Computed values

FeNi6 in No. 139, Li substituting for Ni (site 3 of 3), with 3.33% lithium
functional: DFT-PBEsol
lattice constant a: 2.454 Å
lattice constant c: 24.39 Å
mean distance from the doped site to its 12 nearest neighbours: 2.460 Å
change in volume per atom: 0.027 %